Simulation summary

According to DD-PBE0 on HSE06 geometries, the Si_Al-v_N complex in wurtzite AlN (#186) (charge +1, spin 1/2, about Cs symmetry, nucleus: Al with 4 N at 1.88 to 1.90 Å, 6.3 Å from the atom with the most spin, mean of 2 alike) (remark: the isotropic part lacks core polarization) has a ²⁷Al isotropic hyperfine coupling constant of 11.5 MHz and a ²⁷Al dipolar hyperfine coupling b (A_∥ = a_iso + 2b) of 1.25 MHz.
According to DD-PBE0 on HSE06 geometries, the Si_Al-Si_Al complex in theta-Al2O3 (charge +1, spin 1/2, on the Al site with 4 O at a mean 1.77 Å and the Al site with 4 O at a mean 1.77 Å, about Cs symmetry, nucleus: Al with 6 O at 1.86 to 2.06 Å, 3.43 Å from the atom with the most spin, mean of 2 alike) (remark: this charge is never the stable one; the isotropic part lacks core polarization) has a ²⁷Al isotropic hyperfine coupling constant of 17.6 MHz and a ²⁷Al dipolar hyperfine coupling b (A_∥ = a_iso + 2b) of 1.29 MHz.